Simulation summary

## gas-phase reaction SnF3(OH) → SnF2(OH) + F
ωB97M(2)//PBE0-D3(BJ) results
enthalpy of bond dissociation at 298 K: 454.7 kJ mol⁻¹

## gas-phase reaction GaEt3 + NH3 → GaEt2(NH2) + C2H6
transition-state theory on CCSD(T)//PBE0-D3(BJ) results
remark: not checked against measurements; the barrier from the reactants' complex may be much higher
log10 of the pseudo-first-order rate coefficient (s⁻¹) at 200 °C under 100 Pa of the co-reactant: -5.3
log10 of the pseudo-first-order rate coefficient (s⁻¹) at 300 °C under 100 Pa of the co-reactant: -3.9
log10 of the pseudo-first-order rate coefficient (s⁻¹) at 400 °C under 100 Pa of the co-reactant: -2.9

## atomic oxygen on the (10-15) surface of ruthenium precovered with 1.8 ethylcyclopentadienyl groups per square nanometer, cell cross-section 1.69 nm^2
rev-vdW-DF2 results
remark: this method missed its lab check on clean surfaces; the clean surface's cell may differ in width
adsorption energy difference from the bare surface (positive if weaker): -0.22 eV

## clean C54-TiSi₂(001) with adsorbed MoOCl₄, intact molecule, surface coverage 0.64 nm^-2
rev-vdW-DF2 results
remark: not checked against measurements; partly dissociated, with a bond stretched by over 18%; the thin slab distorts; the surface is metastable, as it has a lower form; at best metastable, as a reacted form is lower in r2SCAN+rVV10
E_ads (negative for stable adsorption): -6.40 eV

## gas-phase EI fragmentation pathway SbO(OH)₂ + e⁻ → Sb(OH)₂ + O⁺ + 2e⁻
B2GP-PLYP-D3(BJ)//ωB97X-D3(BJ) results
remark: not checked against measurements
thermochemical threshold E_th(0 K): 16.79 eV

## a-HfO₂ with an OH site density of 6.7 sites/nm², reaction O-H* + Ru(tmm)(CO)3 → O-Ru(CO)3(tmm·H)* (Ru(tmm)(CO)3 = tricarbonyl(trimethylenemethane)ruthenium) at a full inhibitor layer of acetylacetone (enol) (bound by Hacac + OH* → C5H7O2* + H2O; 3.3 per nm²), 1.19 nm² surface unit cell, gas-phase pressure of 10 Pa
transition-state theory on optB88-vdW//r²SCAN+rVV10 results
remark: not checked against measurements; a higher saddle may lie on the way; a surface atom is drawn up, over an unknown barrier; an unconfirmed saddle; one patch of a glass that a learned potential made; the product can fall back, so it assumes a further step that takes 1 s; with estimated vibrations
log10 of net reaction events per site per second at 150 °C, disregarding competing reactions: -33.5
log10 of net reaction events per site per second at 250 °C, disregarding competing reactions: -29.9
log10 of net reaction events per site per second at 350 °C, disregarding competing reactions: -27.4

## amorphous In-Ga-Zn oxide (In:Ga:Zn = 3:1:2), In atom (neighbours O at 2.12, 2.16, 2.17, 2.22, 2.24 and 2.27 Å; nearest metal Zn at 3.23 Å; 4.0 Å from the defect) at interstitial H (charge 0; as H on metal; nearest metals Zn at 1.9 Å, In at 2.0 Å, Ga at 2.6 Å, In at 2.9 Å and Zn at 3.0 Å)
LAK on r²SCAN geometries results
remark: a learned potential made the glass; the structure isn't a minimum in HSE06; this form is never the stable one in HSE06
spin-up minus spin-down s-electron count in the atomic PAW sphere: -0.002 electrons
p spin population ρ_p inside the atom's PAW sphere: -0.001 electrons
d spin density integrated over the atom's PAW sphere: 0.000 electrons

## shorted FeCAP made of (001)-oriented Pca21 Hf₀.₅Zr₀.₅O₂ and (100)-oriented, oxygen-terminated IrO₂ electrodes, 8 cation planes thick, ordered alloy, rutile IrO2 strained to fit the film, abrupt single-domain model, polarization counted from cubic fluorite, polarized from bottom to top, with one O moved from the film's outermost layer into the electrode at the top interface, one per 79 Å², neutral cell, planes counted from the interface that the polarization points away from
r²SCAN+rVV10 results
remark: not checked against measurements; an electrode reconstructed; the film became distorted at an interface
DOS at the Fermi level in cation layer 1: 0.050 per eV per cation
DOS at the Fermi level in cation layer 2: 0.0030 per eV per cation
DOS at the Fermi level in cation layer 3: 0.00037 per eV per cation
DOS at the Fermi level in cation layer 4: 2.4e-05 per eV per cation
DOS at the Fermi level in cation layer 5: 1.4e-05 per eV per cation
DOS at the Fermi level in cation layer 6: 0.00014 per eV per cation

## amorphous ternary oxide containing indium and gallium in a mole ratio of 1 to 1, O atom (bonded to 2 In and 1 Ga; 2.46 Å from the defect) at an O vacancy holding one H (charge -1; as H on metal; the missing O was bonded to 1 In and 2 Ga; nearest metals In at 1.5 Å, Ga at 1.7 Å, Ga at 2.7 Å, Ga at 3.5 Å and In at 3.7 Å)
DFT (r2SCAN) results
remark: such values missed their lab check; a learned potential made the glass; metals trap two of the electrons, and in HSE06 such forms are almost never as stable as charge +1
¹⁷O quadrupole coupling C_Q (eQV_zz/h): 4.50 MHz
quadrupolar asymmetry: 0.67

## non-crystalline In–Ga–Zn oxide with [In]:[Ga]:[Zn] = 2:1:2, O atom (bonded to 3 In and 1 Ga at 2.14 to 2.28 Å), quenched sample no. 4, free of defects
HSE06 on r²SCAN geometries results
remark: such values missed their lab check; a learned potential made the glass
¹⁷O quadrupole coupling C_Q (eQV_zz/h): 3.24 MHz

## N on O's site in amorphous In-Ga oxide (In:Ga = 1:2), mean over sites
DD-PBE0 results
remark: a learned potential made the glass; not checked against measurements, and a related check on crystals missed
transition level (+1/−1) below E_c: 1.49 eV
transition level (+1/−1) above E_v: 2.45 eV

## the aqueous equilibrium [Co(H2O)6]³⁺ + C6H5N3 ⇌ [Co(C6H5N3)(H2O)5]³⁺ + H2O, ligand, in any protonation state: benzotriazole
r²SCAN-D4/SMD//B3LYP-D4 with 12 explicit outer waters results
remark: the same calculation in ωB97M-V/SMD missed its lab check; the method's mean absolute error on like measurements is 1.9 log units
log stability constant (log₁₀ K) at 25 °C: 3.5

## Cu4 supported on (2×1)-reconstructed Si₀.₅Ge₀.₅(100) with a single H bonded to each atom of every surface dimer
r²SCAN+rVV10 results
remark: this method missed its lab check; reactions weren't searched for, so a lower one may exist
energy of a surface-bond-breaking form relative to the ground-state intact form: -1.18 eV

## a-Al₂O₃ with an OH site density of 7.2 sites/nm², reaction O-H* + GaMe3 → O-GaMe2* + CH4 (GaMe3 = trimethylgallium) at a full inhibitor layer of (dimethylamino)trimethylsilane (bound by SiMe3(NMe2) + H* → SiC3H9* + C2H7N; 2.7 per nm²), less one molecule per cell,, 1.11 nm² surface unit cell, gas-phase pressure of 10 Pa
transition-state theory on ωB97M-V//r²SCAN+rVV10 results
remark: not checked against measurements; one patch of a glass that a learned potential made; the slab has a lower form; with estimated vibrations
activation energy for reaction out of the adsorbed state from the Arrhenius equation at 250 °C: 0.51 eV
base-10 logarithm of the unimolecular rate constant from the adsorbed state in s⁻¹ at 250 °C: 8.3
log10 of the rate constant of the reverse reaction in s⁻¹ at 250 °C: -7.7
E_a for desorption of the gaseous product (Arrhenius, 250 °C): 0.17 eV
log10 k in s⁻¹ for the product desorption step at 250 °C: 10.8
base-10 logarithm of the reactive sticking coefficient, 250 °C: -0.1

## GaInO₄Zn (space group P2/m), Oᵢ-Oᵢ complex, cation-ordered phase, lowest-total-energy configuration at each defect charge
DFT (r2SCAN) results
remark: the pair may not be bound; not checked against measurements
relaxation volume in charge state 0: 18.7 Å^3
slope of the defect formation energy versus biaxial strain in the (001) plane (tensile positive) for charge state 0: -288 meV/%
strain derivative of the defect formation energy under uniaxial tension along [100], charge state 0: -56 meV/%

## LaNiSi₂ (space group Cmcm), after r2SCAN structural relaxation, unit cell with c < a < b
DFT (r2SCAN) results
(ρ₀λ)_a, constant mean free path: 14.6 ×10⁻¹⁶ Ω m²
resistivity–mean free path product for transport along b, constant-λ approximation: 24.3 ×10⁻¹⁶ Ω m²
c-axis ρ₀λ figure of merit in the constant-mean-free-path approximation: 11.5 ×10⁻¹⁶ Ω m²
ρ_0λ from the directionally averaged conductivity in the constant-mean-free-path approximation: 15.3 ×10⁻¹⁶ Ω m²

## CH₃CH(CH₂)NCHCNC adsorbed on Ni-terminated δ-Ni₂Si(100) (axes b < a < c)
optB88-vdW//rev-vdW-DF2 results
remark: the same calculation in rev-vdW-DF2 missed its lab check
formation energy w.r.t. CH₄(g) + NH₃(g) + H₂(g): 7.65 eV

## loss of NH₂ from RuF₃(NH₂) to give RuF₃ in the gas phase
ωB97M-V//ωB97X-D3(BJ) results
remark: not checked against measurements; a ground state's spin is unsure
bond cleavage energy at 0 K: 2.28 eV

## Ir (space group Fm-3m), Mg substituting for Ir at the unstable stacking fault for 1/6[11-2] slip on (111)
DFT (r2SCAN) results
Bader charge on Mg at the site closest to the fault plane: 1.64 e
nearest-neighbor distance of Mg on the site nearest the fault plane: 2.686 angstrom
Q_Bader(Mg), far from the fault: 1.64 e
shortest interatomic distance to Mg at a site far from the fault: 2.721 angstrom
relaxation volume far from the fault: 0.6 Å^3

## GaN, Fe(Ga)-v(N) complex, charge +1, spin 5/2, about Cs symmetry, nucleus: Fe with 3 N at 1.93 to 1.94 Å, part of the defect and with the most spin
DD-PBE0 on HSE06 geometries results
remark: transition-metal guests' couplings missed their lab check; the orbital term is left out, and may be large
isotropic ⁵⁷Fe hyperfine coupling constant A_iso: -10.5 MHz
axial component T of the ⁵⁷Fe hyperfine tensor (A∥ = a_iso + 2T): -0.90 MHz

## gas-phase reaction SeH(OSiMe3) → Se + SiMe3(OH)
transition-state theory on r²SCAN-D4//PBE0-D3(BJ) results
remark: not checked against measurements; the products need a change of spin
base-10 logarithm of the high-pressure limiting rate constant (in s⁻¹) at 200 °C: -5.0
base-10 logarithm of the high-pressure limiting rate constant (in s⁻¹) at 300 °C: -1.9
base-10 logarithm of the high-pressure limiting rate constant (in s⁻¹) at 400 °C: 0.4

## the reaction Sc(CH3CH(CH2)CH3)I2* + H* → ScI2* + CH3CH(CH3)CH3* on Al/Sc-terminated Al3Sc(111)
harmonic transition-state theory on RPBE//rev-vdW-DF2 results
remark: the saddle is only one stage's, and another may be higher; DFT didn't follow the whole path
200 °C forward rate constant per site at unit coverages, log10(k/s⁻¹): 5.6
300 °C forward rate constant per site at unit coverages, log10(k/s⁻¹): 7.0
400 °C forward rate constant per site at unit coverages, log10(k/s⁻¹): 7.9
base-10 logarithm of the per-site reverse rate constant in s⁻¹ at 300 °C and unit coverages: 4.3

## reaction Co(acac)3(g) + Si2H6(g) → CoSi2(s) + 2 CH3CCH(g) + 3 CH2CO(g) + 3 CO(g) + 13/2 H2(g), acac: acetylacetonate
optB88-vdW//rev-vdW-DF2 results
remark: this method missed its lab check, putting depositions too far uphill
electronic contribution to the reaction energy: 11.86 eV
Gibbs reaction energy at 200 °C, all gases at 1 bar each: 1.48 eV
Gibbs reaction energy at 300 °C, all gases at 1 bar each: -0.36 eV
Gibbs reaction energy at 400 °C, all gases at 1 bar each: -2.19 eV

## SrF + F⁻ channel of DEA to gaseous SrF₂
B2GP-PLYP-D3(BJ)//ωB97X-D3(BJ) results
remark: not checked against measurements
thermochemical threshold E_th(0 K): 2.47 eV